According to PBEsol, Al2InGa3N3P3 (space group P31m) has a formation energy of -0.46 eV per atom.

According to SevenNet-l3i5 (machine-learned potential), trigonal Co2 Ge1 Ni2 Si1 (space group P3m1) has a volume of 11.2 Å³ per atom.

At the PBEsol level, Bi2RuFeO6 (space group R3) (-1.5% biaxial strain in the (0001) plane) shows a lattice constant a of 5.534 Å, a lattice constant c of 13.69 Å, a density of 9.209 g/cm³, a mean distance to the nearest neighbour of 2.057 Å, a shortest distance from Bi to its first shell of neighbours of 2.328 Å and a longest distance from Bi to its first shell of neighbours of 2.405 Å.

According to GFN1-xTB (tight binding), monoclinic Ge5 Sn3 (space group Cm) has a volume of 27.2 Å³ per atom.